Computed values

r2SCAN+rVV10 gives a shorted capacitor of polar (Pca21) Hf0.5Zr0.5O2 (001) between Si-ended CoSi2(001) electrodes (8 cation planes thick, ordered alloy, fluorite-type CoSi2 strained to fit the film, abrupt single-domain model, polarization counted from cubic fluorite, with 1 O removed for each outermost cation at its top interface, polarized away from the top interface, planes counted from the interface that the polarization points away from) (remark: not checked against measurements; the electrode is strained by up to 5.1%) a layer-averaged cation Bader charge (cation layer 7) of 2.66 e and a layer-averaged cation Bader charge (cation layer 8) of 2.30 e.
r2SCAN+rVV10 gives a short-circuited CoSi2(111)/AlN(0001)/CoSi2(111) capacitor with a wurtzite film and Si-terminated electrodes (8 cation planes thick, fluorite-type CoSi2 strained to fit the film, abrupt single-domain model, planes counted from the interface that the polarization points away from) (remark: not checked against measurements; an electrode reconstructed) a layer-averaged cation Bader charge (cation layer 7) of 2.40 e and a layer-averaged cation Bader charge (cation layer 8) of 2.29 e.
r2SCAN+rVV10 gives a wurtzite-phase Al0.67Sc0.33N(0001) layer between two aluminum (001) contacts held at the same potential (thickness 8 cation layers, zigzag-chain ordering of the minority cation, fcc-Al strained to the film's in-plane lattice, single domain, abrupt interfaces, P pointing from the first layer to the last) (remark: not checked against measurements; an electrode reconstructed) a layer-averaged cation Bader charge (cation layer 7) of 2.22 e and a layer-averaged cation Bader charge (cation layer 8) of 2.05 e.
r2SCAN+rVV10 gives a short-circuited thin-film capacitor of (001)-oriented P4mm BaTiO3 contacted by the RuO2 planes of two SrRuO3(001) electrodes (abrupt interfaces, cubic perovskite SrRuO3 strained to match a single-domain, BaO-terminated film of 17 cation planes, biaxial film strain -2%, planes numbered from the film face carrying negative bound charge) (remark: not checked against measurements) a layer-averaged cation Bader charge (cation layer 7) of 1.56 e, a layer-averaged cation Bader charge (cation layer 8) of 2.29 e, a layer-averaged cation Bader charge (cation layer 9) of 1.56 e, a layer-averaged cation Bader charge (cation layer 10) of 2.29 e, a layer-averaged cation Bader charge (cation layer 11) of 1.56 e and a layer-averaged cation Bader charge (cation layer 12) of 2.29 e.